{"compound": "Ni2In3", "space_group": "P-3m1", "system": "averaged over orientations, single crystal with fully diffuse surfaces", "method": "r2SCAN + a Boltzmann size-effect model", "remark": "not checked against measurements; its bulk resistivity comes from a calculation that missed its lab check", "thin-film resistivity at 295 K and 5 nm thickness [uOhm cm]": 21.2, "thin-film resistivity at 295 K and 10 nm thickness [uOhm cm]": 14.8, "thin-film resistivity at 295 K and 20 nm thickness [uOhm cm]": 11.2, "thin-film resistivity at 295 K and 50 nm thickness [uOhm cm]": 8.83}
{"compound": "V2B3", "space_group": "Cmcm", "system": "(110) single crystal, transport along [001], fully diffuse surface scattering (p = 0)", "method": "r2SCAN + a Boltzmann size-effect model", "remark": "not checked against measurements; its bulk resistivity comes from a calculation that missed its lab check", "thin-film resistivity at 295 K and 5 nm thickness [uOhm cm]": 19.8, "thin-film resistivity at 295 K and 10 nm thickness [uOhm cm]": 15.2, "thin-film resistivity at 295 K and 20 nm thickness [uOhm cm]": 12.7}
{"compound": "antifluorite Rh2P", "system": "(111) single crystal, transport along [10-1], fully diffuse surface scattering (p = 0)", "method": "r2SCAN + a Boltzmann size-effect model", "remark": "not checked against measurements; its bulk resistivity comes from a calculation that missed its lab check", "thin-film resistivity at 295 K and 5 nm thickness [uOhm cm]": 12.0, "thin-film resistivity at 295 K and 10 nm thickness [uOhm cm]": 8.28, "thin-film resistivity at 295 K and 20 nm thickness [uOhm cm]": 6.14}
{"compound": "hexagonal close-packed Zn", "system": "single-crystalline, specularity parameter p = 0, average over crystal orientations", "method": "PBEsol + a Boltzmann size-effect model", "thin-film resistivity at 295 K and 5 nm thickness [uOhm cm]": 14.1, "thin-film resistivity at 295 K and 10 nm thickness [uOhm cm]": 9.97, "thin-film resistivity at 295 K and 20 nm thickness [uOhm cm]": 7.70, "thin-film resistivity at 295 K and 50 nm thickness [uOhm cm]": 6.27}